Simulation summary

- Sr2NiPt2 (Immm, #71): r2SCAN meta-GGA unscreened Drude plasma energy 3.37 eV, lowest principal unscreened plasma frequency 2.43 eV, energy of the lowest plasmon mode 10.84 eV, αs (opaque sample) 49 %, visible transmittance T_vis at a film thickness of 10 nm 35 %, hyperbolic bandwidth 0.00 eV